Simulation summary

formula & case & functional & remark & nuclear quadrupole coupling constant C_Q of ¹⁷O [MHz] \\
\hline
glassy InGaZnO$_4$ & O atom (bonded to 2 Ga and 1 Zn; 2.93 Å from the defect) at interstitial H (charge -1; as H on metal; nearest metals Ga at 1.6 Å, Zn at 2.0 Å, Ga at 2.8 Å, In at 3.0 Å and Ga at 3.3 Å) & HSE06 on r²SCAN geometries & such values missed their lab check; a learned potential made the glass; usually not the lowest form at this charge; includes a lasting rearrangement of the glass; the sign means little, as η is near 1 & -4.23 \\